Calculated properties

We ran ωB97X-D3(BJ) on the gas-phase reaction Mo(CO)5 + SiH(OSiH3)3 → MoH(Si(OSiH3)3)(CO)5 (second reactant: a molecular model of a hydride; surface modeled: silica) and found that its Hirshfeld partial charge on the Mo atom of the first reactant is 0.27 e, its length of the reacting H–Si bond in the second reactant is 1.47 Å and its second-reactant Mayer bond order for the H–Si bond that undergoes reaction is 0.97.